Simulation summary

compound & symmetry & system & method & computed E$_{g}$ [eV] \\
\hline
BiRh$_{2}$SbS$_{2}$ & P2$_{1}$, #4 & 2/2 superlattice & r2SCANh & 1.2 \\